Calculated properties

Task: estimate the r²SCAN result for Cd2AlTaO6 (R3).
Answer: volumetric mass density 7.43 g/cm^3, formation energy ΔEcp relative to the most competing phases 25 meV atom⁻¹ and cohesion energy 5.50 eV atom⁻¹

Q: What does r²SCAN give for Zn5Sb4O15 (No. 158)?
A: The shear modulus of elasticity is 76 GPa and the modulus of elasticity is 201 GPa.

Q: What does r²SCAN give for Fe2Ag3B (No. 164)?
A: The bulk modulus B is 118 GPa.

Task: estimate the r2SCAN+rVV10 result for RbVN2 (No. 122).
Answer: formation energy from the elements -0.99 eV atom⁻¹

Task: estimate the r2SCAN+rVV10 result for β-K2Te2.
Answer: formation energy from the elements -1.00 eV atom⁻¹

Q: What does HSE give for Cd3B4O9 (No. 35)?
A: The formation energy from the elements is -1.91 eV atom⁻¹.

Q: What does r²SCAN give for CoNi7Si8(20-1) surface (No. 2) (no spin)?
A: The vacuum work function is 5.01 eV.

Q: What does r2SCAN+U+rVV10 give for the (010) facet of Mn(H2PO3)(H2PO2) (No. 9)?
A: The E_surf is 0.43 J m-2.